Computed values

rev-vdW-DF2 gives *RuO(C$_2$H$_5$)F$_3$ → *RuO(C$_2$H$_4$)F$_3$ + *H over Ru(0001) a C-H distance in the transition state (breaking bond) of 1.61 Å, a magnitude of the transition state's imaginary frequency (rigid slab) of 909 cm-1, a net Bader charge on the adsorbate in the transition state of -1.67 e and a zero-point correction to the forward barrier of -0.16 eV.